Calculated properties

formula	symmetry	theory	remark	Pugh's ductility index (B/G)	longitudinal wave velocity [km/s]	transverse sound velocity [km/s]	average acoustic velocity [km/s]	Debye temp. [K]	minimum lattice thermal conductivity [W m⁻¹ K⁻¹]
hexagonal ordered Sc5As1.5P1.5	P-62m, #189	r2SCAN meta-GGA	metallic, and in good metals electrons carry most of the heat	1.49	6.66	3.97	4.39	493	1.2
Zn2MnPd2O8	C2/m	r2SCAN meta-GGA	-	4.79	5.61	2.27	2.57	345	1.1